- amorphous HfO2 with 6.7 F per nm², O atom (bonded to H and C, and to Hf of the surface; donating an H bond to F) of intact adsorbed iPrOH, coverage 0.84 per nm²: PBEsol ΔSCF on r2SCAN+rVV10 geometries (remark: not checked against measurements; one small patch, and a learned potential made the glass; the surface is metastable, as it has a lower form; a bond of the surface opens) O 1s BE shift vs. O bound to H and C in IPA vapor 0.47 eV
- amorphous SiO2 bearing OH, reconstructed and then loaded with 2.8 HCl per square nanometre, recoil ejection of Cl from the surface, kick along the outward normal to the Cl atom, which has no covalent bonds to the surface and lies 0.25 Å below the highest atom, 1.45 nm² cell at 0 K, one trajectory after a recoil of 1.915 eV, the departing fragment being the kicked atoms with any ligands that hung on them, less any that have broken away: r2SCAN molecular dynamics (remark: may be off, as the trajectory didn't conserve energy well; a learned potential made the glass) kinetic energy of the leaving fragment in the normal direction, t = 185.8 fs 0.27 eV, kinetic energy of the leaving fragment in the normal direction, t = 233.8 fs 0.15 eV